DFT-PBEsol gives the (001) surface of ZnVO3 in P-1 (15.0 Å film) a VBM depth below vacuum of 4.73 eV.

DFT-r2SCAN predicts that FePtNi2 in I-4m2 has a volume of 12.2 Å³ per atom.

EV93 predicts that a Hf2MnRh(110) slab in Fm-3m (4.5 Å slab) has a magnetic moment of 0.42 Bohr magnetons per atom.

r²SCAN+SOC predicts that a UTcC2(001) slab in Pnma (11.0 Å slab) has a DOS within ~0.2 eV of E_F of 1.353 states/eV per atom.

SCAN+rVV10 gives a delta-LiAlO2(110) slab (5.5 Å slab) an electron affinity of 1.84 eV.

DFT-PBEsol gives SrGa2Al in Pnma a Debye temperature from elastic wave velocities of 337.4 K.

DFT (LDA) predicts that an YAu2Ga2(100) slab in I4/mmm (7.9 Å slab) (remark: doubtful: it includes the strain energy of another functional's geometry) has a γ_surf of 1.46 J/m2.

optB88-vdW predicts that CoIn2O4 in Fd-3m has a maximum site-projected spin moment of 2.614 μB.

TASK predicts that MoAs2 in C2/m has a calculated E_g of 0.00 eV. Measurements on it find a band gap of 0 eV (a metal, no gap).

DFT-r2SCAN gives cobalt-site iron (Fe_Co) in TiIrCo4 in F-43m (1 in every 16 substituted) (remark: doubtful) a DOS within ~0.4 eV of E_F of 0.885 states/eV per atom, a spin polarisation in the vicinity of the Fermi level of -46.33 %, a M_tot per cell of 27.95 μB and a maximum site-projected spin moment of 2.821 μB.

DFT-HSE06 predicts that a Cs2SnHgBr6(10-10) slab in R-3 (9.2 Å slab) (remark: doubtful: the cells may differ in a second way, such as a distortion that only some of them made, so their differences needn't come from the stated change) has a VBM depth below vacuum of 6.44 eV.

SevenNet-l3i5 (machine-learned potential) predicts that germanium-site selenium (Se_Ge) in chalcopyrite ZnGeAs2 in I-42d (1 in every 8 substituted) has a substitution energy E_sub of 1.23 eV.

DFT-r2SCAN predicts that a neutral Br vacancy in Cs2SrMnBr6 in P-3m1 (30-atom cell) (remark: doubtful: the run may have ended in a false, metastable or unconverged electronic or spin state) has an average displacement of first-nearest-neighbor atoms away from the defect site of 0.223 angstrom and a max. displacement of host atoms of 0.361 angstrom.

PET-MAD-S 1.6+D3(BJ) (machine-learned potential) predicts that a sheet of HgI2 in I41/amd (1 layer) has a cleavage energy of 0.24 J/m2.

HISS predicts that copper-site antimony (Sb_Cu) in L10 AuCu in P4/mmm (1 in every 16 substituted) has a DOS within ~0.4 eV of E_F of 0.212 states/eV per atom.

DFT (LDA) predicts that Ba3Mg2 in P4/mmm (remark: doubtful: it includes the strain energy of another functional's geometry) has a formation energy from the elements of -0.02 eV atom⁻¹.

HSE12s predicts that a MgCuP(11-20) slab in P6_3mc (3.9 Å slab) has a VBM depth below vacuum of 4.47 eV.

DFT-r2SCAN predicts that a neutral vacancy on the potassium sublattice (V_K) in Rb2KNbO4 in I-42m (40-atom host supercell) has an average displacement of first-nearest-neighbor atoms away from the defect site of 0.920 angstrom and a max. displacement of host atoms of 0.927 angstrom.

vdW-DF-cx gives the (010) surface of La3NPBi in P21/m (8.6 Å film) a VBM depth below vacuum of 2.68 eV.

SevenNet-0 (machine-learned potential) predicts that V11Ir in Immm (remark: without LO-TO splitting) has a highest Γ-point phonon frequency of 229 cm-1.

DFT-HSE06 gives TaCo3Al2 in P4/mmm a volume of 12.0 Å³ per atom.

DFT-r2SCAN predicts that a TlNi3O6(010) slab in C2/m (4.2 Å slab) has a DOS within ~0.2 eV of E_F of 0.820 states/eV per atom.

r²SCAN+SOC gives S substituting for Se in Hf4SnC2Se in P-6m2 (1 in 4) a DOS within ~0.4 eV of E_F of 0.281 states/eV per atom.

rVV10 predicts that a MgNb2Ir3(110) slab in P4/mmm (8.2 Å slab) has a vacuum work function of 4.63 eV.

optPBE-vdW gives palladium-site gold (Au_Pd) in Heusler ScPd2In (1 in every 16 substituted) a substitution energy E_sub of 0.42 eV.

DFT-r2SCAN gives RhCo3 in P6_3/mmc a volume of 11.6 Å³ per atom.

DFT-PBEsol gives a neutral Mg vacancy (site 1 of 3) in CaMg6VO8 in P4/mmm (32-atom cell, from the pure elements) a formation enthalpy of 3.83 eV.

r²SCAN+SOC gives TaMo in C2/m (remark: doubtful: it includes the strain energy of another functional's geometry) a formation energy from the elements of -0.17 eV atom⁻¹.

DFT-PBEsol predicts that a Pt2CuGa(100) slab in I4/mmm (4.0 Å slab) has a vacuum work function of 5.11 eV.

r²SCAN+D3(BJ)-ATM+SOC gives a Cu2HgGeSSe3(010) slab in Cm (4.0 Å slab) (remark: doubtful: it includes the strain energy of another functional's geometry) a γ_surf of 0.51 J/m2.

DFT-HSE06 gives magnesium-site indium (In_Mg) in SrMgAu2Ga2 in P-3m1 (1 in every 9 substituted) a DOS within ~0.4 eV of E_F of 0.331 states/eV per atom.

rev-vdW-DF2 gives CuBSSe in Cc a calculated max. energy gap near E_F of 1.449 eV and a calculated HOMO-LUMO gap of 1.449 eV.